First-principles data

Q: What does PBEsol give for anti-K2NiF4-type Ca4OSb2 ((001)-plane biaxial strain: -3%) (remark: without LO-TO splitting)?
A: The highest zone-center phonon frequency is 417 cm⁻¹.